Calculated properties

1. (001)-oriented Sn₂AuPd₈ surface [Immm, no. 71], 12.0 Å film: MVS work function 4.72 eV
2. (110)-oriented AlZn₅Ag₄ surface [P4/mmm, no. 123], 3.9 Å film: r²SCAN work function 4.33 eV
3. (100)-oriented MoV₆ surface [C2/m, no. 12], 17.8 Å film: r²SCAN+SOC work function 4.00 eV
4. Hf2CrSi2 [P4/mbm], (100) surface, 12.8 Å film: HSE (remark: doubtful) work function 3.69 eV
5. (001)-oriented ZnSc₂N surface [Cmcm, no. 63], 4.4 Å film: optB88-vdW work function 2.66 eV
6. (100)-oriented SnCu₂Pd₂ surface [C2/m, no. 12], 12.6 Å film: optB88-vdW work function 4.65 eV
7. (100)-oriented HgSnS₂ surface [P1̄, no. 2], 11.2 Å film: TM work function 5.05 eV
8. (100)-oriented AlPdCaSi₂ surface [I4̄m2, no. 119], 4.1 Å film: N12 work function 3.59 eV
9. Ga₂Co₄Mn₂C, (101)-oriented film, about 8 Å thick (on the ordered crystal's own axes), with Ni for the outermost Co: GGA-PBEsol work function 4.85 eV
10. Cu₂NiTi, (010)-oriented film, about 8 Å thick (on the ordered crystal's own axes): HSE work function 3.96 eV
11. VNi2Ga [Fm-3m], (110) surface, 6.1 Å film: r²SCAN work function 4.65 eV
12. (110)-oriented NiRh₄ surface [I4/m, no. 87], 12.5 Å film: HSEsol work function 4.80 eV
13. (101̄1)-oriented Au₂Pd surface [R3̄m, no. 166], 3.7 Å film: HSE (remark: doubtful) work function 4.97 eV
14. Fe3GaAl [R-3m], (10-11) surface, 12.5 Å film: GGA-PBEsol work function 4.37 eV
15. (112̄0)-oriented B₂NP surface [R3m, no. 160], 4.4 Å film: r²SCAN work function 5.50 eV
16. (101̄0)-oriented AgZr₂Sc₆ surface [P6̄2m, no. 189], 21.8 Å film: WC work function 2.79 eV
17. CaMg4La5 [P4/mmm], (110) surface, 5.6 Å film: r²SCAN work function 3.26 eV
18. GdPtSi, (110) film, about 7 Å thick, with Ni for the outermost Pt: HSE work function 3.69 eV
19. (101̄1)-oriented Ir₂RuSi₂ surface [P3̄m1, no. 164], 11.4 Å film: HSE work function 4.98 eV
20. (112̄0)-oriented Al₃Cu₃Ir₂ surface [P3m1, no. 156], 4.2 Å film: r²SCAN work function 4.57 eV
21. (112̄0)-oriented Ga₄CuIr₂Sr surface [R3̄m, no. 166], 8.5 Å film: HSE work function 4.04 eV
22. (101)-oriented Rh₅NbMg₄ surface [P4/mmm, no. 123], 12.2 Å film: DFT-LDA work function 3.67 eV
23. (100)-oriented ordered In₀.₆Ga₀.₄Te surface [I4/mmm, no. 139], 8.6 Å film: GGA-PBEsol work function 4.53 eV
24. ReMoSe₄ [Pmmn, no. 59], 2D sheet, 2 layers: HISS (remark: doubtful) work function 4.47 eV
25. (110)-oriented Al₃Fe₄Ta surface [P4/mmm, no. 123], 6.2 Å film: GGA-PBEsol work function 4.79 eV
26. (001)-oriented Al₂Pt₈Rh surface [C2/m, no. 12], 17.7 Å film: HSE work function 4.86 eV
27. (101)-oriented Sn₄AuNi surface [P4/mmm, no. 123], 7.4 Å film: HSE work function 4.22 eV
28. TaSnSe2 [P63/mmc], (11-20) surface, 8.5 Å film: r²SCAN+SOC work function 4.33 eV
29. LaY5Al4 [P4/mmm], (110) surface, 10.0 Å film: r²SCAN work function 3.26 eV
30. SrCaPtAl [R3m], (11-20) surface, 8.6 Å film: GGA-PBEsol work function 3.26 eV
31. (112̄0)-oriented AlCoRh₂ surface [P3m1, no. 156], 8.0 Å film: GGA-PBEsol work function 4.50 eV
32. Ta4GaGeC2 [P-6m2], (11-20) surface, 6.3 Å film: HSE work function 4.00 eV